Formula; Symmetry; Theory; Elastic constant C44 [GPa]; Poisson's ratio (Hill average); Longitudinal speed of sound in a polycrystal [km/s]; Transverse speed of sound in a polycrystal [km/s]; Elastic Debye temperature [K]
Zn2SnSe4; I-42m; DFT-LDA; 33.03; 0.258; 3.630; 2.074; 237.3
Cd3ZnSTe3; P3m1; PET-MAD-S 1.6+D3(BJ) (machine-learned potential); 13.15; 0.345; 3.472; 1.688; 181.0